{"formula": "orthorhombic WP2(010) surface", "sg": "#36", "case": "16.8 Å thick film", "xc": "PET-MAD-S 1.6 (machine-learned potential)", "specific surface energy [J m⁻²]": 1.32}
{"formula": "Zr", "sg": "Fm-3m", "case": "(001) surface, 11.2 Å film", "xc": "PBEsol", "specific surface energy [J m⁻²]": 1.58, "measured": "Zr (α (hcp), P63/mmc): mean surface energy 1.9 J/m²"}
{"formula": "Sc2TaNbN4", "sg": "P-6m2", "case": "(11-20) surface, 7.7 Å film", "xc": "PBE", "specific surface energy [J m⁻²]": 2.81}
{"formula": "InAl2P2As", "sg": "Imm2", "case": "(100) surface, 6.0 Å film", "xc": "PBE", "remark": "doubtful: it includes the strain energy of another functional's geometry", "specific surface energy [J m⁻²]": 0.77}
{"formula": "BaAu2PbO4", "sg": "C2/m", "case": "(010) surface, 9.5 Å film", "xc": "PBE", "specific surface energy [J m⁻²]": 0.29}
{"formula": "orthorhombic InB2P3(100) surface", "sg": "#44", "case": "5.1 Å thick film", "xc": "PET-OMAD-S (machine-learned potential)", "specific surface energy [J m⁻²]": 1.06}
{"formula": "Ga4AlP2As3", "sg": "I-4m2", "case": "(100) surface, 7.9 Å film", "xc": "PBEsol", "specific surface energy [J m⁻²]": 0.77}
{"formula": "cubic ReSTe(001) surface", "sg": "#216", "case": "5.1 Å thick film", "xc": "SCAN", "remark": "doubtful: it includes the strain energy of another functional's geometry", "specific surface energy [J m⁻²]": 0.62}
{"formula": "tetragonal CaCO(100) surface", "sg": "#107", "case": "5.4 Å thick film", "xc": "PBE+D3", "remark": "doubtful: it includes the strain energy of another functional's geometry", "specific surface energy [J m⁻²]": 0.63}
{"formula": "MnCo2Au", "sg": "Pmm2", "case": "(110) surface, 6.4 Å film", "xc": "PBE", "specific surface energy [J m⁻²]": 1.48}
{"formula": "rhombohedral Cs2FI(11-20) surface", "sg": "#166", "case": "9.6 Å thick film", "xc": "PBE", "specific surface energy [J m⁻²]": 0.03}
{"formula": "orthorhombic TiNiGeSi(100) surface", "sg": "#31", "case": "5.8 Å thick film", "xc": "RPBE", "remark": "doubtful: it includes the strain energy of another functional's geometry", "specific surface energy [J m⁻²]": 0.98}